First-principles data

PBEsol with spin–orbit coupling gives Au2Ca in Imma a superconducting T_c for a Coulomb pseudopotential of 0.10 of 0.00 K and a superconducting T_c for a Coulomb pseudopotential of 0.16 of 0.00 K.

PBEsol with spin–orbit coupling gives N8TaTi7 in Fm-3m a superconducting T_c for a Coulomb pseudopotential of 0.10 of 17 K and a superconducting T_c for a Coulomb pseudopotential of 0.16 of 10 K.

DFT-r2SCAN gives PdSrZn in Pnma a superconducting T_c for a Coulomb pseudopotential of 0.10 of 0.00 K and a superconducting T_c for a Coulomb pseudopotential of 0.16 of 0.00 K.

DFT-r2SCAN predicts that AlCaSiZn2 in Imm2 has a superconducting T_c for a Coulomb pseudopotential of 0.10 of 0.00 K and a superconducting T_c for a Coulomb pseudopotential of 0.16 of 0.00 K.